Simulation summary

We ran r²SCAN+rVV10 on the short-circuited Mo(110)/Pca2_1-Hf0.5Zr0.5O2(001)/Mo(110) heterostructure (8 cation planes thick, ordered alloy, bcc Mo strained to fit the film, abrupt single-domain model, polarization counted from cubic fluorite, with Ti in place of all the outermost cations at its top interface, polarized toward the top interface, at the interface that the polarization points away from) (remark: not checked against measurements) and found that its density of atomic contacts across the interface between film-side O and electrode-side Mo is 18.9 per nm², its minimum d(O–Mo) across the interface (film O, electrode Mo) is 2.06 angstrom, its avg. contact length, film O to electrode Mo is 2.18 angstrom, its density of atomic contacts across the interface between film-side Zr and electrode-side Mo is 13.9 per nm², its minimum d(Zr–Mo) across the interface (film Zr, electrode Mo) is 2.95 angstrom and its avg. contact length, film Zr to electrode Mo is 3.42 angstrom.